Calculated properties

| crystal | case | functional | remark | result |
|---|---|---|---|---|
| amorphous In-Ga-Zn oxide (In:Ga:Zn = 3:1:1) | O atom (bonded to 2 In and 1 Zn; 1.97 Å from the defect) at interstitial H (charge +1; as a hydroxyl; nearest metals Ga at 2.4 Å, In at 2.6 Å, In at 2.7 Å, Zn at 2.8 Å and In at 3.0 Å) | LAK on r2SCAN geometries | such values missed their lab check; a learned potential made the glass; the sign means little, as η is near 1 | ¹⁷O quadrupole coupling C_Q (eQV_zz/h) -3.77 MHz |
| a-Ga-Zn-O (cation ratio Ga:Zn = 2:1) | Ga atom (bonded to 4 O and 1 H; to 4 O without the defect; 2.17 Å from the defect) at an O vacancy with one H 3.4 Å away (charge +1; as H on metal; the missing O was bonded to 2 Ga and 1 Zn; the metals nearest to the vacant site are Ga at 1.7 Å, Ga at 2.0 Å, Zn at 2.1 Å, Ga at 3.3 Å and Zn at 3.4 Å) | LAK on r2SCAN geometries | such values missed their lab check; a learned potential made the glass | ⁷¹Ga C_Q 22.6 MHz |